Simulation summary

We ran DFT-PBE on a (100)-oriented BaNiS2 surface (P4/nmm, tetragonal) (t_film = 8.8 Å) and found that its electronic DOS in a window of about ±0.2 eV centered on the Fermi energy is 0.746 states/eV per atom.

When P substituting for S in a sheet of tantalum(IV) sulfide (1 in every 24 substituted) is calculated with DFT-PBE, the E_vac − EF is 5.19 eV.